Simulation summary

r2SCAN predicts that CaNi8In3 [R3m, rhombohedral] has a plasma frequency of 2.63 eV, a rms Fermi velocity of 2.11 ×10⁵ m/s, a resistivity times mean free path of 16.0 ×10⁻¹⁶ Ω m², a lowest plasma frequency of 1.34 eV, a highest plasma frequency of 3.08 eV and a resistivity times mean free path along best axis of 11.9 ×10⁻¹⁶ Ω m². r²SCAN+rVV10 gives CrMo2Te6 [C2/m, monoclinic] a plasma frequency of 2.02 eV, a rms Fermi velocity of 3.63 ×10⁵ m/s, a resistivity times mean free path of 46.5 ×10⁻¹⁶ Ω m², a lowest plasma frequency of 1.61 eV, a highest plasma frequency of 2.50 eV and a resistivity times mean free path along best axis of 31.2 ×10⁻¹⁶ Ω m². r2SCAN predicts that Ba3InZr2O9 [P-3m1, trigonal] has a plasma frequency of 1.44 eV, a rms Fermi velocity of 1.58 ×10⁵ m/s, a resistivity times mean free path of 40.1 ×10⁻¹⁶ Ω m², a lowest plasma frequency of 1.36 eV, a highest plasma frequency of 1.48 eV and a resistivity times mean free path along best axis of 38.8 ×10⁻¹⁶ Ω m². r2SCAN predicts that Sr2CuP2 [C2/m, monoclinic] has a plasma frequency of 0.28 eV, a rms Fermi velocity of 1.93 ×10⁵ m/s, a lowest plasma frequency of 0.19 eV, a highest plasma frequency of 0.38 eV and a resistivity times mean free path along best axis of 900 ×10⁻¹⁶ Ω m². r2SCAN gives TbRu2CP [Cmcm, orthorhombic] a plasma frequency of 3.21 eV, a rms Fermi velocity of 4.38 ×10⁵ m/s, a resistivity times mean free path of 21.9 ×10⁻¹⁶ Ω m², a lowest plasma frequency of 2.58 eV, a highest plasma frequency of 4.00 eV and a resistivity times mean free path along best axis of 14.4 ×10⁻¹⁶ Ω m². r2SCAN gives MoCr4Ga [F-43m] a plasma frequency of 4.62 eV, a rms Fermi velocity of 4.30 ×10⁵ m/s and a resistivity times mean free path of 10.2 ×10⁻¹⁶ Ω m². r2SCAN predicts that Rh4Zn5Ge [C2/m, monoclinic] has a plasma frequency of 4.69 eV, a rms Fermi velocity of 6.58 ×10⁵ m/s, a resistivity times mean free path of 15.6 ×10⁻¹⁶ Ω m², a lowest plasma frequency of 3.43 eV, a highest plasma frequency of 5.68 eV and a resistivity times mean free path along best axis of 10.5 ×10⁻¹⁶ Ω m². r2SCAN predicts that Y2Rh5Sb2 [P4/mmm] has a plasma frequency of 2.99 eV, a rms Fermi velocity of 2.94 ×10⁵ m/s, a resistivity times mean free path of 19.1 ×10⁻¹⁶ Ω m², a lowest plasma frequency of 2.98 eV, a highest plasma frequency of 3.03 eV and a resistivity times mean free path along best axis of 18.2 ×10⁻¹⁶ Ω m².